First-principles data

Q: What does HSE give for technetium at the silicon position in β-silicon nitride (charge 0, spin 1/2, about Cs symmetry, nucleus: Tc with 4 N at 1.87 to 2.02 Å, part of the defect and with the most spin) (remark: transition-metal guests' couplings missed their lab check; the orbital term is left out, and may be large)?
A: The principal ⁹⁹Tc hyperfine value (smallest in size) is -183 MHz, the principal ⁹⁹Tc hyperfine value (middle in size) is -186 MHz, the principal ⁹⁹Tc hyperfine value (largest in size) is -567 MHz and the core-polarization part of the isotropic ⁹⁹Tc hyperfine coupling is -69.8 MHz.